NbVB4 (Immm) by DFT-r2SCAN -> formation enthalpy -0.7 eV per atom
Co3PtO6 (R3) by r2SCAN+U -> formation enthalpy -1.0 eV per atom